r2SCAN+rVV10 with HSE06 band edges predicts that P21/m HfSe3(10-1) on F-43m TiNiSn(110) has a valence band offset of HfSe$_3$ with respect to TiNiSn of 0.488 eV and a conduction band offset of HfSe$_3$ with respect to TiNiSn of 0.719 eV.

r2SCAN+rVV10 predicts that the Na(110)/NiAs(10$\bar{1}$1) interface, lattice match 3 has a minimum interfacial distance of 2.79 Å and a work function difference (Na minus NiAs) of -1.77 eV.

r2SCAN with hybrid band edges gives amorphous P0.7Si0.3O2.35 on 4H-SiC (remark: a learned potential made the glass) a valence band offset (hole barrier) of 1.81 eV.

r2SCAN with HSE06 band edges predicts that GaP(100) with a HfSi$_2$ overlayer (remark: this method failed a lab check: a barrier's change between two contacts on one III–V crystal; this method failed a lab check: a barrier's change between two nitrides or other such compounds on Si or Ge) has an n-SBH of 1.20 eV and a p-SBH of 1.04 eV.

r2SCAN+rVV10 predicts that the Pd$_5$B$_2$(100)/SnNb$_2$O$_6$(100) interface has a minimum interfacial distance of 2.29 Å and a dipole potential step across the interface of 0.597 eV.

r2SCAN+rVV10 with HSE06 band edges predicts that Zn$_2$SnO$_4$(100) [spinel (110)] on top of AlSb(110) has a valence band offset of Zn$_2$SnO$_4$ with respect to AlSb of -2.26 eV and a conduction band offset of Zn$_2$SnO$_4$ with respect to AlSb of -0.998 eV.

r2SCAN gives trigonal lithium metaniobate a ρ$_{calc}$ of 4.64 g cm⁻³, a signed distance to the hull of all other phases (positive above) of -27 meV atom⁻¹ and a cohesive energy E$_c$ of 6.10 eV atom⁻¹. In experiments on it, the density is 4644 kg/m³ (single crystal, 277 K).

r2SCAN+rVV10 gives the Pd(110)/Sr$_2$Ta$_2$O$_7$(010) interface (remark: this method failed a lab check: work of separation) a work of interfacial separation of 1.35 J m⁻².

r2SCAN+rVV10 gives the RuAl(111)/TaSi$_2$(0001) interface a work of interfacial separation of 5.20 J m⁻², a minimum interfacial distance of 2.30 Å and a work function difference (RuAl minus TaSi$_2$) of 0.0465 eV.

r2SCAN gives YAs on GaAs(110) an areal energy density of the interface of 0.615 J m⁻².

r2SCAN+rVV10 with HSE06 band edges gives P63/mmc Lu(0001) on Fd-3m Ge(111) (remark: this method failed a lab check: a barrier's change between two metals on one substrate) an n-SBH of 0.510 eV and a p-SBH of 0.161 eV.

r2SCAN+rVV10 gives a film of cubic YbHg (110) on tetragonal Cu2ZnGeS4 (110), fit 2 (remark: this method failed a lab check: work of separation) a work of interfacial separation of 1.57 J m⁻².

r2SCAN+rVV10 with HSE06 band edges predicts that PdHg(101)/TeO$_2$(101) (remark: this method failed a lab check: a barrier's change between two metals on one substrate) has an n-SBH of 1.49 eV and a p-SBH of 2.64 eV.

r2SCAN gives Ti$_8$W$_7$ (P4$_2$/mnm) a bulk modulus of 197 GPa.

r2SCAN+rVV10 gives the PbS(100)/Rb$_2$Se(111) interface a work of interfacial separation of 0.332 J m⁻², a minimum interfacial distance of 3.03 Å and a dipole potential step across the interface of 1.64 eV.

r2SCAN+rVV10 with HSE06 band edges predicts that TiIr$_3$(100)/Sb$_2$S$_3$(100) (remark: this method failed a lab check: a barrier's change between two metals on one substrate) has an n-SBH of 1.35 eV and a p-SBH of 0.432 eV.

r2SCAN+rVV10 with HSE06 band edges gives BaGeF$_6$(01$\bar{1}$2) on top of MgNb$_2$O$_6$(010) a valence band offset of BaGeF$_6$ with respect to MgNb$_2$O$_6$ of -2.06 eV and a conduction band offset of BaGeF$_6$ with respect to MgNb$_2$O$_6$ of 1.31 eV.

r2SCAN predicts that Mg$_2$Ir$_5$GaB$_2$ (P4/mbm) has a r2SCAN work of adhesion to Cu(111) of 3.01 J m⁻² and an adhesion-to-cohesion ratio for contact with copper (111) at the r²SCAN level of 0.959.

r2SCAN with HSE06 band edges gives the a-Al$_2$O$_3$–Al$_3$W interface (remark: a learned potential made the glass; doubtful) a p-SBH of 4.55 eV.

r2SCAN+rVV10 with HSE06 band edges predicts that YbSi$_2$(11$\bar{2}$0)/Mg$_3$Sb$_2$(10$\bar{1}$1) (remark: this method failed a lab check: a barrier's change between two metals on one substrate) has an n-SBH of 0.527 eV and a p-SBH of -0.00969 eV.

r2SCAN+rVV10 with HSE06 band edges predicts that MgCN$_2$(01$\bar{1}$2) on top of SrCaSn(001), lattice match 3 has a valence band offset of MgCN$_2$ with respect to SrCaSn of -3.49 eV and a conduction band offset of MgCN$_2$ with respect to SrCaSn of 0.920 eV.

r2SCAN+rVV10 gives the ZnGa$_2$O$_4$(111)/6H SiC(0001)B interface a work of interfacial separation of 3.32 J m⁻², a minimum interfacial distance of 1.68 Å and a dipole potential step across the interface of -2.93 eV.

r2SCAN predicts that wurtzite-derived Mg$_2$PN$_3$ has a shear modulus of 94 GPa and a modulus of elasticity in tension of 237 GPa.

r2SCAN+rVV10 predicts that Fm-3m CrN(100) on Fm-3m CaSe(100) has a work of interfacial separation of 0.611 J m⁻², a minimum interfacial distance of 3.19 Å and a dipole potential step across the interface of 0.437 eV.

r2SCAN+rVV10 gives the MgPd(100)/As$_2$Se$_3$(010) interface, lattice match 2 (remark: this method failed a lab check: work of separation) a work of interfacial separation of 1.47 J m⁻².

r2SCAN+rVV10 predicts that I4/mmm SnF4(001) on Pm-3m SrZrO3(100) has a work of interfacial separation of 0.654 J m⁻², a minimum interfacial distance of 2.31 Å and a dipole potential step across the interface of 2.13 eV.

r2SCAN+rVV10 gives Ir$_2$ZnSi (P4/mmm) a r2SCAN+rVV10 work of adhesion W$_{ad}$ with Cu(111) of 3.21 J m⁻², an interface energy with Cu(111) (r2SCAN+rVV10) of 0.57 J m⁻² and a r2SCAN+rVV10 wetting ratio with Cu(111) of 0.863.

r2SCAN predicts that InGaP$_2$(001) with a Mo overlayer has an areal energy density of the interface of 0.654 J m⁻².

HSE06+SOC gives In0.1875Ga0.8125As/Al0.0625Ga0.9375As0.625P0.375 on GaAs(001) a conduction band offset of Al$_{0.0625}$Ga$_{0.9375}$As$_{0.625}$P$_{0.375}$ with respect to In$_{0.1875}$Ga$_{0.8125}$As of 0.413 eV, a valence band offset of In$_{0.1875}$Ga$_{0.8125}$As with respect to Al$_{0.0625}$Ga$_{0.9375}$As$_{0.625}$P$_{0.375}$ of 0.222 eV, a calculated bandgap of In$_{0.1875}$Ga$_{0.8125}$As of 1.03 eV and a calculated bandgap of Al$_{0.0625}$Ga$_{0.9375}$As$_{0.625}$P$_{0.375}$ of 1.67 eV.

r2SCAN+rVV10 predicts that a film of hexagonal BaNiO3 (11-20) on cubic SrS (100) has a work of interfacial separation of 0.785 J m⁻², a minimum interfacial distance of 2.52 Å and a dipole potential step across the interface of 0.0909 eV.

HSE06+SOC predicts that the interface of Hg$_{0.25}$Mg$_{0.75}$S$_{0.875}$Te$_{0.125}$ with Al$_{0.875}$Ga$_{0.125}$P$_{0.375}$Sb$_{0.625}$, (110) orientation, at the in-plane lattice constant of InP (remark: this method failed a lab check: barrier for electrons) has a conduction band offset of Al$_{0.875}$Ga$_{0.125}$P$_{0.375}$Sb$_{0.625}$ with respect to Hg$_{0.25}$Mg$_{0.75}$S$_{0.875}$Te$_{0.125}$ of 0.539 eV.

r2SCAN+rVV10 predicts that the NiSb(10$\bar{1}$1)/BaNb$_4$O$_6$(001) interface has a work of interfacial separation of 1.47 J m⁻², a minimum interfacial distance of 1.89 Å and a work function difference (NiSb minus BaNb$_4$O$_6$) of 1.26 eV.